Simulation summary

crystal  space group  case  method  remark  result
β-Ga2O3  C2/m  As on O's site, on the O site with 4 Ga neighbours at a mean 2.01 Å, net spin 0 μB at charge +5 and 1 μB at charge +4  DD-r²SCAN  it has rearranged away from the named sites; the same atoms are lower as another defect; one charge is never the lowest (negative U); an unsure charge correction; such values missed their lab check  vertical photoionization energy (electron release from charge +4) 4.59 eV
m-HfO2  -  substitutional Tc on the Hf site, spin magnetic moments of 0 and 1 μB in charge states +3 and +2, respectively  r2SCAN meta-GGA  the host also self-traps holes; such energies were too low in their lab check  vertical photoionization energy (hole release from charge +3) 0.79 eV
β-N4Si3  -  Si self-interstitial, spin magnetic moments of 0 and 1 μB in charge states -2 and -3, respectively  HISS  such values missed their lab check  vertical photoionization energy (electron release from charge -3) 2.53 eV; vertical emission energy if radiative (hole capture at charge -3) 4.09 eV
alpha-quartz O2Si  P3221  substitutional Sn on the Si site, spin magnetic moments of 0 and 1 μB in charge states 0 and -1, respectively  r2SCAN meta-GGA  the same atoms are lower as another defect; such energies were too low in their lab check  vertical photoionization energy (electron release from charge -1) 3.37 eV; vertical emission energy if radiative (hole capture at charge -1) 3.24 eV
corundum (Al2O3)  -  Co interstitial, spin magnetic moments of 0 and 1 μB in charge states -1 and -2, respectively  r2SCAN meta-GGA  a lower electronic state was found; one charge would lose its carrier to a band; such energies were too low in their lab check  vertical photoionization energy (electron release from charge -2) 3.28 eV; vertical emission energy if radiative (hole capture at charge -2) 3.88 eV
GaInO4Zn  P2/m  vacancy-N pair (V_{O}–N_{O}), ordered cations, at the O sites with nearest neighbours 2 Ga + 2 Zn (d_avg = 1.99 Å) and 2 Ga + 2 Zn (d_avg = 2.03 Å), spin moment 1 μB in the 0 charge state and 0 μB in the -1 charge state  HISS  one charge is never the lowest (negative U); such values missed their lab check  vertical photoionization energy (electron release from charge -1) 1.87 eV; vertical emission energy if radiative (hole capture at charge -1) 2.18 eV
bixbyite In2O3  -  oxygen divacancy (V_{O}–V_{O}), net spin moment: 1 μB for charge +3, 0 μB for charge +2, metastable defect configuration for charge +3  r2SCAN meta-GGA  one charge is never the lowest (negative U); the pair isn't bound at some charges; the host also self-traps holes; such energies were too low in their lab check  vertical photoionization energy (hole release from charge +3) 1.07 eV
4H-CSi  -  H-P pair (H_{i}–P_{Si}), quasi-cubic (k) Si site, total magnetic moment 0 μB for q = +2 and 1 μB for q = +1, metastable configuration for q = +1  r2SCAN meta-GGA  one charge is never the lowest (negative U); it has rearranged away from the named sites; the pair isn't bound at some charges; such energies were too low in their lab check  vertical photoionization energy (electron release from charge +1) 1.62 eV; vertical emission energy if radiative (hole capture at charge +1) 0.99 eV
HfO4Zr  Pc  substitutional Y on the Hf site, spin magnetic moments of 1 and 0 μB in charge states 0 and -1, respectively  HSE06 hybrid DFT  the same atoms are lower as another defect; the host also self-traps holes; such energies were too low in their lab check  vertical photoionization energy (hole release from charge 0) 1.98 eV
hexagonal La2O3  -  substitutional Y on the La site, spin magnetic moments of 0 and 1 μB in charge states 0 and -1, respectively  HISS  such values missed their lab check  vertical photoionization energy (electron release from charge -1) 1.22 eV
monoclinic ZrO2  P21/c  Ca on Zr's site, net spin 1 μB at charge -1 and 0 μB at charge -2  r2SCAN meta-GGA  one charge is never the lowest (negative U); the host also self-traps holes; such energies were too low in their lab check  vertical photoionization energy (hole release from charge -1) 1.16 eV